First-principles data

At the r2SCAN level, LiPmF4 in I41/a shows an enthalpy of formation of -4.04 eV/atom.
At the PBE level, CsTbSe2 in No. 194 shows an enthalpy of formation of -1.74 eV/atom.
At the r2SCAN level, CaCuHgF7 in No. 148 shows an enthalpy of formation of -2.31 eV/atom.
At the r2SCAN level, CdZrO3 (cadmium zirconate) in No. 161 shows an enthalpy of formation of -2.71 eV/atom.
At the r2SCAN+rVV10 level, half-Heusler HfPtPb in F-43m shows an enthalpy of formation of -0.78 eV/atom.
According to r2SCAN, Tl3NbTe4 in No. 217 has an enthalpy of formation of -0.42 eV/atom.
At the r2SCAN level, HoO in Fm-3m shows an enthalpy of formation of -3.01 eV/atom.
According to r2SCAN+U, Mn2TeO6 in No. 146 has an enthalpy of formation of -1.62 eV/atom.
At the r2SCAN+rVV10 level, BaSrBi3 in No. 52 shows an enthalpy of formation of -0.90 eV/atom.
According to r2SCAN, CeIr6Sb in Fm-3m has an enthalpy of formation of -0.20 eV/atom.
At the r2SCAN level, CeNi5Sn3 in No. 63 shows an enthalpy of formation of -0.27 eV/atom.
At the r2SCAN level, Li3MgO(PO4) in No. 33 shows an enthalpy of formation of -2.58 eV/atom.
According to r2SCAN, NiTi2N2 in No. 139 has an enthalpy of formation of -1.50 eV/atom.
According to r2SCAN, FeRuO4 in No. 109 has an enthalpy of formation of -1.33 eV/atom.
At the r2SCAN level, cubic rhenium trioxide shows an enthalpy of formation of -1.76 eV/atom. Measurements on ReO3 (Pm-3m) find a formation enthalpy of -620 kJ/mol (298 K).
According to r2SCAN, SrFe2O4 in No. 8 has an enthalpy of formation of -2.14 eV/atom.